Simulation summary

According to LDA, 6R-TaSe2 ((0001) plane strained biaxially by +1%) has a D(E) averaged from about 0.2 eV below to about 0.2 eV above EF of 0.650 states/eV per atom.